Simulation summary

BEEF-vdW run on Ti6PtGe2 [P-62m, #189], neutral titanium antisite on the germanium site (Ti(Ge)), 27-atom supercell, referenced to the pure elements (remark: doubtful: it includes the strain energy of another functional's geometry) finished: formation energy E_f = 2.12 eV
PBEsol run on Ga8As3Sb5 [Pm], neutral Ga vacancy (site 3 of 8), 32-atom cell, from the pure elements finished: formation energy E_f = 2.77 eV
r²SCAN+SOC run on Ga6P5Sb [Cm, #8], neutral phosphorus vacancy (V(P)) (site 1 of 3), 36-atom supercell, referenced to the pure elements (remark: doubtful: it includes the strain energy of another functional's geometry) finished: formation energy E_f = 3.04 eV
r²SCAN run on LaYBi2 [R-3m, #166], neutral yttrium antisite on the lanthanum site (Y(La)), 28-atom supercell, referenced to the pure elements finished: formation energy E_f = 0.42 eV
r²SCAN+rVV10 run on TiWCo3Al3 [P-4m2], neutral Ti vacancy, 32-atom cell, from the pure elements (remark: doubtful: it includes the strain energy of another functional's geometry) finished: formation energy E_f = 2.72 eV
r²SCAN run on Mg6Pt5Au [P2/m, #10], neutral interstitial nitrogen atom (N(i)), 24-atom supercell, referenced to the pure elements finished: formation energy E_f = 1.47 eV
r²SCAN run on InGa2As3 [Pmm2, #25], neutral gallium antisite on the indium site (Ga(In)), 24-atom supercell, referenced to the pure elements finished: formation energy E_f = -0.16 eV
r²SCAN run on Mg2AgGeTe4 [I-42m, #121], neutral germanium vacancy (V(Ge)), 32-atom supercell, referenced to the pure elements finished: formation energy E_f = 0.07 eV
PET-OMAD-S (machine-learned potential) run on YZnGa5 [P4/mmm, #123], neutral zinc vacancy (V(Zn)), 28-atom supercell, referenced to the pure elements finished: formation energy E_f = -0.02 eV
rVV10 run on In5GaSe3S3 [P1, #1], neutral selenium antisite on the sulfur site (Se(S)) (site 3 of 3), 36-atom supercell, referenced to the pure elements finished: formation energy E_f = 0.22 eV
r²SCAN+rVV10 run on Zr6FeZn [C2/m, #12], neutral zinc antisite on the zirconium site (Zn(Zr)) (13-fold site), 32-atom supercell, referenced to the pure elements (remark: doubtful: it includes the strain energy of another functional's geometry) finished: formation energy E_f = 0.40 eV
SevenNet-0 (machine-learned potential) run on K2CuBr3 [Pnma, #62], neutral potassium interstitial (K(i)), 48-atom supercell, referenced to the pure elements finished: formation energy E_f = -0.59 eV
AM05 run on La6SnO12 [R-3, #148], neutral oxygen vacancy (V(O)) (next to 1 Sn), 38-atom supercell, referenced to the pure elements (remark: doubtful: it includes the strain energy of another functional's geometry) finished: formation energy E_f = -0.33 eV
MACE-MPA-0 (machine-learned potential) run on ordered In0.5Al0.5P [Pmm2, #25], neutral phosphorus vacancy (V(P)) (site 3 of 6), 24-atom supercell, referenced to the pure elements finished: formation energy E_f = 2.69 eV
PET-OMat-S (machine-learned potential) run on SrRh6SiAs3 [P-6m2, #187], neutral silicon antisite on the arsenic site (Si(As)), 33-atom supercell, referenced to the pure elements finished: formation energy E_f = -0.48 eV
r²SCAN+D3(BJ) run on HfSnS4 [C2/m, #12], neutral sulfur interstitial (S(i)), 36-atom supercell, referenced to the pure elements finished: formation energy E_f = 0.77 eV
AM05 run on Y2ZnAl3 [Fmmm, #69], neutral zinc vacancy (V(Zn)), 36-atom supercell, referenced to the pure elements (remark: doubtful: it includes the strain energy of another functional's geometry) finished: formation energy E_f = 1.96 eV
HSE06 run on Pt2NiCuAl2 [R3m, #160], neutral interstitial hydrogen atom (H(i)), 24-atom supercell, referenced to the pure elements (remark: doubtful: it includes the strain energy of another functional's geometry) finished: formation energy E_f = 0.09 eV
HSE06 run on IrGe2 [C2/m, #12], neutral germanium vacancy (V(Ge)) (site 3 of 3), Ge-rich environment, 36 atoms per supercell (remark: doubtful: it includes the strain energy of another functional's geometry) finished: formation energy E_f = 2.23 eV
r²SCAN+D3(BJ)-ATM run on BaSrAgSb [F-43m, #216], neutral strontium antisite on the antimony site (Sr(Sb)), 32-atom supercell, referenced to the pure elements finished: formation energy E_f = 4.08 eV
LDA run on Nb10Ge7 [P-31m], neutral H interstitial, 34-atom cell, Nb-rich (remark: doubtful: it includes the strain energy of another functional's geometry) finished: formation energy E_f = -0.65 eV
SG4 run on SrMgCu2 [P63/mmc], neutral Cu interstitial, 32-atom cell, from the pure elements (remark: doubtful: it includes the strain energy of another functional's geometry) finished: formation energy E_f = 0.82 eV
MACE-MPA-0 (machine-learned potential) run on Hf3Fe2Cu [P4/mmm, #123], neutral copper antisite on the iron site (Cu(Fe)), 24-atom supercell, referenced to the pure elements finished: formation energy E_f = 0.51 eV
PBEsol run on V2Te3 [R-3c, #167], neutral vanadium interstitial, Te-rich environment, 30 atoms per supercell finished: formation energy E_f = 1.18 eV